First-principles data

K7GdO5 (space group P1) by r²SCAN -> ρ 3.03 g/cc, formation energy with respect to competing phases 32 meV per atom, atomization energy per atom 3.53 eV per atom
AcSe (space group Fm-3m) by GGA-PBE -> formation energy from the elements -1.9 eV per atom
CaThGe3 (space group P-4m2) by r²SCAN -> mean atomic volume 24 A^3/atom
NiCuP (space group F-43m) by r²SCAN -> formation energy from the elements -0.3 eV per atom
KAcSbH (space group P4/nmm) by r2SCAN+rVV10 -> mean atomic volume 31 A^3/atom
sodium-doped SnS with a dopant concentration of 10^18.15 cm⁻³, annealed at 275 °C after growth at 400 °C, an anion share of 1 and a hydrogen partial pressure of 10^−2.5 bar by VASP (PBEsol) (remark: hydrogen from H2 or its compound with the anion, whichever gives it the lower chemical potential) -> log10 of the hole concentration in cm⁻³ 19.38, chemical-potential supersaturation -0.467 eV
Bi2ZnTiO6 (space group I4mm) by r2SCAN+rVV10 -> mean atomic volume 13 A^3/atom
Li3AgCl4 (space group Cm) by DD-RSH-CAM with spin-orbit coupling -> calculated energy gap 7.7 eV
PtAu (space group R-3m) by r2SCAN+rVV10 -> mean atomic volume 16 A^3/atom
Ir3Se8(10-11) (space group R-3) by RPBE -> S adsorption energy (RPBE) 0.10 eV
PtPb3 (space group Cmcm) by r²SCAN -> mean atomic volume 27 A^3/atom
TbRhSn(11-21) (space group P-62m) by PET-MAD -> non-dissociative CH4 adsorption energy for structures optimised and evaluated with a machine-learning interatomic potential -0.40 eV, dissociative adsorption energy of CH4 with fragments on neighboring sites, relaxed and evaluated with a machine-learned potential -0.31 eV
Ag2TeCl6 (space group P-31m) by r2SCAN+rVV10 -> magnetic moment per atom 0.0 μ_B/atom
SmPdCu4 (space group R3m) by r²SCAN -> mean atomic volume 15 A^3/atom
threefold-coordinated oxygen vacancy adjacent to Sc in 4 nm HfO2 on 3.45 nm SiO2 by HSE06 -> E_binding 0.912 eV
Y2Al5C5 (space group R3m), interstitial He by r²SCAN -> binding energy of a single interstitial He atom -2.11 eV, excess volume of the cell with one added He atom over the pristine cell 3.7 Å^3, Δμ_tot of the cell upon incorporation of a single He atom 0.00 Bohr magnetons